compound & space group & system & functional & remark & result \\
\hline
InSnI3 & Cmcm & S substituting for I (site 2 of 2), 1 in 18 & DFT-r2SCAN & - & net spin moment of the cell 1 μB; largest spin moment on one atom 0.263 μB \\
Sr$_2$Pd$_2$Zn$_3$ & #12 & neutral Zn monovacancy (4-fold site), 28-atom cell & DFT-r2SCAN & - & mean outward shift of the defect site's first shell of neighbours 0.018 Å; largest shift of a host atom 0.054 Å \\
ordered Ba$_{0.25}$Sr$_{0.75}$O & #65 & Y atom occupying a Ba lattice site, 1 in 4 & DFT-PBEsol & - & computed widest gap near the Fermi level 2.701 eV; computed gap between filled and empty levels 0.000 eV \\
ordered In$_{0.5}$Al$_{0.5}$As & #38 & Sn atom occupying an In lattice site (8-fold site), 1 in 12 & WC & doubtful: it includes the strain energy of another functional's geometry & substitution energy 0.04 eV \\
AgCu$_4$F$_8$ & #12 & neutral Cu monovacancy (site 2 of 2), 26-atom cell & DFT (LDA) & doubtful: the average over energy may be far from the value at the Fermi level itself, and can even change the other way & density of states within about 0.4 eV of the Fermi level 0.604 states/eV per atom; spin polarisation near the Fermi level -56.13 % \\
Sr$_2$CaAu & #62 & - & N12-SX & - & density of states within about 0.4 eV of the Fermi level 0.718 states/eV per atom \\
Ag$_2$CuAl$_4$ & #44 & - & DFT-HSE06 & - & density of states within about 0.4 eV of the Fermi level 0.283 states/eV per atom \\
UAsS(001) slab & #129 & 7.9 Å film & TM & doubtful: it includes the strain energy of another functional's geometry & surface energy 0.67 J/m² \\
CsRbAg6Te4 & C2/m & - & SCAN+rVV10 & - & formation energy -0.36 eV per atom \\
Al5As4Sb & Cm & Ge substituting for As (site 2 of 2), 1 in 12 & DFT-PBEsol & doubtful & substitution energy 1.64 eV \\
YSc$_2$S$_3$(11$\bar{2}$0) slab & #164 & 3.7 Å film & DFT-r2SCAN & - & mean distance to the nearest neighbour 2.480 Å; distance between the film's outermost nuclei 2.248 Å; shortest distance between two atoms 2.451 Å \\
AuAl(110) slab & #129 & 10.0 Å film & DFT (LDA) & - & work function 4.76 eV \\
BiAs$_3$Se$_6$(010) slab & #11 & 3.8 Å film & WC & - & ionization potential 5.08 eV \\
TiCo$_6$Al$_5$(010) slab & #65 & 18.1 Å film & DFT-HSE06 & - & work function 4.91 eV \\
La$_3$ZnAl$_3$Si$_2$(10$\bar{1}$0) slab & #189 & 6.2 Å film & r2SCAN+SOC & doubtful: it includes the strain energy of another functional's geometry & surface energy 1.01 J/m² \\
Cd$_2$HgSeTe$_2$(010) slab & #8 & 9.0 Å film & DFT-HSE06 & - & mean distance to the nearest neighbour 2.680 Å; distance between the film's outermost nuclei 7.423 Å; shortest distance between two atoms 2.594 Å \\
Ti$_2$WRh(110) slab & #123 & 4.4 Å film & DFT-HSE06 & doubtful: it includes the strain energy of another functional's geometry & surface energy 2.58 J/m² \\
InGa3PAs3 & P1 & (010) surface, 4.0 Å film & DFT (LDA) & - & ionization potential 5.51 eV \\
La$_2$PtSe & #166 & - & HSE03 & - & density of states within about 0.2 eV of the Fermi level 0.500 states/eV per atom \\
Pb$_2$CdSe$_3$(10$\bar{1}$0) slab & #164 & 10.9 Å film & DFT-PBEsol & - & surface energy 0.45 J/m² \\
AgSbS2 & Pnma & (100) surface, 9.3 Å film & DFT-PBEsol & - & electron affinity 4.72 eV \\
Y$_8$SiAs$_4$S$_3$ & #166 & neutral antisite As on the S sublattice, 32-atom cell & DFT-r2SCAN & - & density of states within about 0.4 eV of the Fermi level 0.193 states/eV per atom \\
MgZrIrCo & #216 & Pt atom occupying a Co lattice site, 1 in 8 & DFT-HSE06 & doubtful & net spin moment of the cell 1.748 μB \\
Ti$_2$WNi(110) slab & #123 & 6.6 Å film & DFT-PBEsol & - & work function 4.53 eV \\